Simulation summary

Task: estimate the B2GP-PLYP-D3(BJ)//ωB97X-D3(BJ) result for the gas-phase dissociative electron attachment e⁻ + TaCl4(O2CH) → TaCl3(O2CH)⁻ + Cl (remark: not checked against measurements; a ground state's spin is unsure).
Answer: minimum energy thermochemically required for the reaction at 0 K 2.36 eV

Task: estimate the r2SCAN-D4//ωB97X-D3(BJ) result for the gas-phase ion-pair formation e⁻ + HfCl2(OtBu) → HfCl(OtBu)⁺ + Cl⁻ + e⁻ (remark: not checked against measurements).
Answer: minimum energy thermochemically required for the reaction at 0 K 8.26 eV